We ran r2SCAN ΔSCF on r2SCAN+rVV10 geometries on an O atom (bonded to C, and to Hf of the surface; accepting an H bond from O) of intact adsorbed hexafluoroacetylacetone (enol) on F-terminated m-HfO$_{2}$($\bar{1}$11) (18.3 F nm⁻²) (coverage 0.76 per nm²) (remark: its lab check passed, but had no case like this; the surface is metastable, as it has a lower form; a bond of the surface opens) and found that its O 1s BE (vs. E$_{vac}$ of the adsorbate-free surface, one-point calibration to experiment) is 539.10 eV, its ΔBE(O 1s) vs. the substrate peak is 1.26 eV, its O 1s BE shift from the substrate line (initial-state part only) is 0.58 eV and its O 1s XPS shift due to final-state effects, measured from the substrate's own peak is 0.68 eV.

We ran HSE06 ΔSCF on r2SCAN+rVV10 geometries on a surface O atom (bonded to Si, and to Si of the adsorbate; 0.3 Å below the adsorbate-free surface's top heavy atom) beside the adsorbed product of the step O-H* + SiH2(NHtBu)2 → O-SiH2(NHtBu)* + tBuNH2 on α-cristobalite SiO$_{2}$(101) surface with 4.9 single silanol groups per nm² (coverage 0.61 per nm²) (remark: its lab check passed, but had no case like this; the product may have lower forms) and found that its O 1s BE (vs. E$_{vac}$ of the adsorbate-free surface, one-point calibration to experiment) is 537.85 eV and its ΔBE(O 1s) vs. the substrate peak is -0.10 eV.

When a surface O atom (bonded to Ga, and to Si of the adsorbate; 0.3 Å below the adsorbate-free surface's top heavy atom; one of 2 alike) beside the adsorbed product of the step O-H* + O-SiH3* → (O)2SiH2* + H2 (earlier: SiH3(NiPr2) binds at O-H and loses NiPr2 as HNiPr2) on OH-terminated amorphous InGaZnO$_{4}$ (6.9 OH nm⁻²) (coverage 0.86 per nm²) is calculated with r2SCAN ΔSCF on r2SCAN+rVV10 geometries (remark: its lab check passed, but had no case like this; one small patch, and a learned potential made the glass; the surface is metastable, as it has a lower form; the product may have lower forms), the O 1s BE (vs. E$_{vac}$ of the adsorbate-free surface, one-point calibration to experiment) is 535.71 eV, the ΔBE(O 1s) vs. the substrate peak is 1.16 eV, the O 1s BE shift from the substrate line (initial-state part only) is 0.02 eV and the O 1s XPS shift due to final-state effects, measured from the substrate's own peak is 1.14 eV.

When a surface O atom (bonded to 3 Al, and to W of the adsorbate; 0.1 Å above the adsorbate-free surface's top heavy atom) beside intact adsorbed W(NtBu)2(NMe2)2 on bare α-Al2O3(0001) (coverage 0.73 per nm²) is calculated with HSE06 ΔSCF on r2SCAN+rVV10 geometries (remark: its lab check passed, but had no case like this), the O 1s BE (vs. E$_{vac}$ of the adsorbate-free surface, one-point calibration to experiment) is 535.60 eV and the ΔBE(O 1s) vs. the substrate peak is 0.36 eV.

When a surface O atom (bonded to 2 H and Zr; donating an H bond to S; 0.5 Å above the adsorbate-free surface's top heavy atom) beside reacted HexSH (split into C6H13S (on Zr) and H (on O)) on hydroxylated ($\bar{1}$11) face of monoclinic-phase ZrO$_{2}$ bearing 4.5 bridging OH groups per square nanometer (coverage 0.75 per nm²) is calculated with PBEsol ΔSCF on r2SCAN+rVV10 geometries (remark: its lab check passed, but had no case like this; other products may be lower), the O 1s BE (vs. E$_{vac}$ of the adsorbate-free surface, one-point calibration to experiment) is 537.86 eV and the ΔBE(O 1s) vs. the substrate peak is 3.03 eV.

When the mean line of the regular O atoms inside the amorphous SiO2 on the channel's lower face in a stack of HfO2/SiO2 on Si(001) is calculated with PBEsol ΔSCF on HSE06 geometries (remark: one small model of the interface; includes this model's interface dipole), the E$_{VBM}$(Si) − E$_{CL}$(O 1s), calibrated to one experimental line is 532.47 eV.

When an O atom (bonded to N, and to Al of the surface) of intact adsorbed NO on pristine NiAl(110) (coverage 1.08 per nm²) is calculated with RPBE ΔSCF on r2SCAN+rVV10 geometries (remark: its lab check passed, but had no case like this), the O 1s BE (vs. E$_{F}$, one-point calibration to experiment) is 530.65 eV.

When an O atom (bonded to 2 H, and to Mg of the surface; donating an H bond to O) of intact adsorbed H2O on pristine MgO(100) (coverage 0.71 per nm²) is calculated with HSE06 ΔSCF on r2SCAN+rVV10 geometries, the O 1s BE (vs. E$_{vac}$ of the adsorbate-free surface, one-point calibration to experiment) is 537.89 eV and the ΔBE(O 1s) vs. the substrate peak is 4.19 eV.

When an O atom (bonded to 3 Hf at 1.99 to 2.52 Å; 4.1 Å into the amorphous HfO2 from the electrode's outer plane) in a stack of TaN(001)–amorphous HfO$_{2}$–TaN(001) junction is calculated with PBEsol ΔSCF on r2SCAN geometries (remark: atoms' shifts narrowly missed their lab check; one small model of the interface; the oxide's binding energies are probably too high), the O 1s BE (vs. E$_{F}$, calibrated to one measured line) is 531.20 eV.

When an O atom (in C4O4W; bonded to C, and to Ru of the surface; one of 2 alike) of the adsorbed product of the step W(CO)5* → W(CO)4* + CO* (earlier: W(CO)6 dissociates at its bond to CO) on bare Ru(0001) (coverage 0.99 per nm²) is calculated with PBEsol ΔSCF on r2SCAN+rVV10 geometries (remark: its lab check passed, but had no case like this; the product may have lower forms), the O 1s BE (vs. E$_{F}$, one-point calibration to experiment) is 531.13 eV.

When the mean line of the regular O atoms inside the orthorhombic HfO2 in a stack of orthorhombic HfO$_{2}$(100) slab supported on non-crystalline SiO$_{2}$ is calculated with HSE06 ΔSCF (remark: one small model of the interface), the core-level O 1s binding energy (from the valence band maximum of orthorhombic HfO2, calibrated to one measured line) is 527.34 eV.

When an O atom (bonded to 2 W at 2.15 to 2.16 Å and 2 Hf at 2.21 to 2.35 Å; 1.6 Å into the amorphous HfO2 from the electrode's outer plane) in a stack of W(110)/a-HfO$_{2}$/W(110) stack with 6.2 extra O atoms per nm² is calculated with LAK ΔSCF on r2SCAN geometries (remark: atoms' shifts narrowly missed their lab check; one small model of the interface; the stack has a lower, rebuilt form; the oxide's binding energies are probably too high), the O 1s BE (vs. E$_{F}$, calibrated to one measured line) is 530.65 eV.